Calculated properties

* gas-phase negative ion formation via e⁻ + GeHFCl2 → GeHFCl + Cl⁻: r2SCAN-D4//ωB97X-D3(BJ) (remark: not checked against measurements) thermodynamic threshold (T = 0 K) 0.40 eV
* gaseous FeF2, name: iron difluoride: CCSD(T)//ωB97X-D3(BJ) (remark: not checked against measurements) vertical ionization energy 10.89 eV, adiabatic ionisation energy 10.73 eV